Calculated properties

| Compound | Space group | Case | Method | Remark | E_form [eV atom⁻¹] | experiment |
|---|---|---|---|---|---|---|
| Ge3Si3N8 | No. 174 | - | r²SCAN | doubtful: it includes the strain energy of another functional's geometry | -0.7 | - |
| cubic perovskite BiAlO3 | No. 221 | initialized in the R-3m phase | GGA-PBEsol | - | -2.2 | - |
| HfTi4N5 | R-3m | - | GGA-PBEsol | - | -1.9 | - |
| scandium aluminate | No. 155 | - | GGA-PBE | - | -3.2 | - |
| AlNbMo2 | No. 225 | - | MACE-MPA-0 (machine-learned potential) | - | 0.0 | - |
| ZrSiC2 | No. 186 | - | GGA-PBEsol | - | 0.0 | - |
| Cd6Se5Te | No. 146 | - | MACE-MPA-0 (machine-learned potential) | - | -0.6 | - |
| LiCuIBr | No. 156 | - | PET-MAD-S 1.6 (machine-learned potential) | - | -1.0 | - |
| CuAu-ordered Ga2AsSb | P-4m2 | - | LDA | - | -0.2 | - |
| ZrW2MoN4 | No. 156 | - | r²SCAN | - | -0.6 | - |
| TiHfSi4 | F222 | - | r²SCAN | doubtful: it includes the strain energy of another functional's geometry | -0.5 | - |
| Cs2Zn3N2Te | No. 191 | - | MACE-MPA-0+D3(BJ) (machine-learned potential) | - | -0.1 | - |
| Hg4STe3 | No. 115 | - | PET-MAD-S 1.6 (machine-learned potential) | - | -0.2 | - |
| LiCrAsI | P3m1 | - | GGA-PBE | - | -0.4 | - |
| Pt4SSe3Te4 | No. 156 | - | PBE+D3(BJ) | - | -0.4 | - |
| CaIrO3-type Ga2O3 | Cmcm | - | PBE+D4 | doubtful: it includes the strain energy of another functional's geometry | -1.7 | Ga2O3 (C2/m): formation enthalpy = -1080 kJ/mol (298 K) |
| Al3B5P8 | No. 156 | - | r2SCAN+D3(BJ) | - | 0.0 | - |
| Ta2Se3S | - | two-dimensional (2D) nanosheet | MACE-MPA-0 (machine-learned potential) | - | -0.9 | - |
| Pb2OF5 | No. 12 | - | GGA-PBE | doubtful: it includes the strain energy of another functional's geometry | -1.8 | - |
| Ca2WReO6 | No. 225 | - | SCAN | doubtful: it includes the strain energy of another functional's geometry | -2.3 | - |
| HfNb2Mo3N6 | No. 156 | - | PET-MAD-S 1.6 (machine-learned potential) | - | -0.9 | - |
| ruthenium tetraboride | No. 58 | - | GGA-PBE | - | 0.0 | - |
| Ba2LiAlO4 | P4/mmm | - | GGA-PBEsol | - | -2.6 | - |
| Ba2NbSnO6 | No. 25 | - | MACE-MPA-0 (machine-learned potential) | doubtful | -2.6 | - |
| Au2SiPSb | No. 38 | - | SevenNet-0 (machine-learned potential) | - | 0.1 | - |
| Pb2NiSe2Te | P3m1 | - | r²SCAN | doubtful: it includes the strain energy of another functional's geometry | -0.3 | - |
| NiCu7In4 | No. 164 | - | revTPSS | doubtful: it includes the strain energy of another functional's geometry | 0.0 | - |
| Eu2CrMnSb4 | Imm2 | - | PET-OMat-S (machine-learned potential) | - | -0.4 | - |
| Hf3NbN4 | No. 221 | - | PET-OMat-S (machine-learned potential) | - | -1.6 | - |
| Ag3Cu3Bi2 | No. 25 | - | PET-OMat-S (machine-learned potential) | - | 0.2 | - |
| Nb4C3N | No. 221 | - | GGA-PBEsol | - | -0.8 | - |
| Sn2Ge2S3Se3 | No. 12 | - | LDA | doubtful: it includes the strain energy of another functional's geometry | -0.3 | - |